## Au₃In [Pmmn, no. 59], (100) surface plane, 4.7 Å slab
PBE results
electronic density of states near the Fermi level (within about 0.2 eV): 0.357 states/eV per atom